First-principles data

Meep, on r2SCAN+U with the gap of HSE06 gives MgMnFeTaO6 (R3) an ER of the wire-grid polarizer (WGP) at 365 nm of 4.3 dB and a wire-grid transmittance T at λ = 365 nm of 82 %.